The (11-20) surface of Sr2MgZn (space group R3m) (4.7 Å film) was studied in r²SCAN+SOC, where its work function equals 2.71 eV.
Within HSE06 hybrid DFT, a (100) slab of CuPd$_{2}$Hf (space group Pmmn) (4.5 Å film) is found to have a work function of 4.50 eV.